First-principles data

Task: estimate the r2SCAN+SOC result for holes in TlTbTe2 (space group R-3m) (remark: The undoped crystal's own electrons and holes change the coefficient by 10 μV/K or more up to 10¹⁸ per cm³ at 900 K, and the second set's often at heavier doping and lower temperature too. Those values hang on the gap, and on giving electrons and holes the same relaxation time. r2SCAN usually makes a gap too narrow. In the DFT code and without spin-orbit coupling, HSE06 gives these bands a gap of 0.94 eV).
Answer: thermopower S with 1e+18 carriers/cm³ at 300 K 286 uV/K, thermopower S with 1e+19 carriers/cm³ at 300 K 116 uV/K and thermopower S with 1e+20 carriers/cm³ at 300 K 34 uV/K